When CeIr2P2 (P4/nmm) is calculated with PBEsol, the formation energy from the elements is -1.1 eV atom⁻¹.

We ran LDA on In3AlGaP5 (Cm) and found that its formation energy from the elements is -0.3 eV atom⁻¹.